First-principles data

* monoclinic PtTeBr2 in P2_1/m, at the lattice parameters of PtTeCl2: evGW@r2SCAN theoretical band gap 1.97 eV
* hexagonal LaGeAl in P6_3/mmc: DFT (PBEsol) unscreened plasma energy averaged over polarisation directions 2.337 eV, basal-plane Drude plasma energy ħω_p 2.541 eV, bulk resistivity × MFP, directional mean 42.64 10⁻¹⁶ Ω m², ρ0λ within the basal plane 37.30 10⁻¹⁶ Ω m², ρλ product along [001] 59.77 10⁻¹⁶ Ω m²
* CaZn4O5 in C2/m: SCAN+rVV10 (remark: doubtful: it includes the strain energy of another functional's geometry) formation energy from the elements -1.91 eV per atom
* tetragonal NaLiIn2Te4 in I-4: M06-HF theoretical band gap 6.73 eV